HSE06 (partly with r²SCAN force constants) + T-matrix run on 3C-SiC (F4̄3m), substitutional Ru on the C site (Ru_C), electrically neutral (remark: not checked against measurements; from a small supercell, whose images affect the defect strongly) finished: ν_res, lowest resonant scattering frequency of phonons, sharp or broad, from phase shifts = 3.0 THz